Calculated properties

We ran r2SCAN+rVV10 on a free-standing (001) film of 2 cation layers cut from polar orthorhombic (Pca21) ZrO2 (polar axis c, with 2 H2O taken up on each face per 27 Å² cell) (remark: the same calculation in HSE06 missed its lab check; it may have no barrier to the lower form; sensitive to the arrangement of H; only metastable; the k-mesh can miss a band edge) and found that its ionization energy from the bulk VBM at the positive polar surface is 5.74 eV and its ionisation energy from the bulk band edge (polarisation's negative face) is 6.00 eV.
When a free-standing Hf0.5Zr0.5O2 slab (parent phase: polar orthorhombic Pca21, orientation: (111), cation layers: 10) (polarization along the c axis, alternating Hf/Zr layers, bare surfaces) is calculated with one-shot HSE06 on r2SCAN+rVV10 orbitals and geometries (remark: not checked against measurements; the k-mesh can miss a band edge), the ionization energy at the positive polar face is 3.99 eV, the E_vac − E_VBM at the negative polar surface is 7.96 eV, the electron affinity (positive polarization face) is 2.03 eV, the electron affinity (EA) on the face with negative polarisation charge is 5.99 eV and the calculated bandgap energy (counting any surface states) is 1.97 eV.
We ran one-shot HSE06 on r2SCAN+rVV10 orbitals and geometries on a freestanding ZrO2 membrane with (001) faces and 6 cation layers, derived from the monoclinic P21/c polymorph (2 × 1 lateral supercell, no passivation, Ta_Zr ×1 and N_O ×1 per 54 Å² cell, dopants in the mid-slab layers) (remark: not checked against measurements; the k-mesh can miss a band edge) and found that its depth of the valence band maximum below the higher of the two surface vacuum levels is 8.68 eV, its IP (surface with the lower vacuum level) is 8.51 eV, its electron affinity referenced to the higher of the slab's two vacuum levels is 3.56 eV, its electron affinity χ at the face with the lower vacuum level is 3.39 eV and its calculated bandgap energy (counting any surface states) is 5.12 eV.
When a free-standing 4-cation-layer (0001) slab of hexagonal P-3m1 La2O3 (1 × (O → 2 Cl) on every face per 53 Å² cell, 2×2 surface cell, indices w.r.t. the 3.9 × 3.9 × 6.1 Å cell) is calculated with HSE06 on r2SCAN+rVV10 geometries (remark: not checked against measurements; the film left that phase as it relaxed, and what it became depends on the search; the k-mesh can miss a band edge), the ionisation energy (mean of both faces) is 7.33 eV, the Eea averaged over the two sides is 2.51 eV and the calculated bandgap energy (counting any surface states) is 4.82 eV.